First-principles data

Compound & Case & Functional & Remark & ⁶⁹Ga nuclear quadrupole coupling eQV_zz/h [MHz] & Spin-up minus spin-down electron count in the atom's Voronoi cell [electrons] \\
\hline
GaN & phosphorus–fluorine complex (P_N–F_N), charge +1, spin 1/2, about C1 symmetry, nucleus: Ga with 3 N at 1.91 to 1.94 Å, 2.96 Å from the atom with the most spin & DD-PBE0 on HSE06 geometries & this charge is never the stable one & 62.1 & 0.152 \\